First-principles data

LaPt$_2$Al$_2$ (space group P4/nmm), spin polarization neglected / r2SCAN / volume 19.6 Å³/atom